Computed values

At the r2SCAN level, the monoclinic (P21/c) phase of ZrO$_2$ doped with Si at 6.25% of cation sites in a planar arrangement filling adjacent cation layers in sequence, perpendicular to the polar phase's c axis (supercell of Zr$_{30}$Si$_2$O$_{64}$, σ$_{ij}$ = 0 for all components) (remark: not checked against measurements; the monoclinic phase is strongly distorted) shows an energy relative to the polar Pca21 phase of -55.7 meV per formula unit.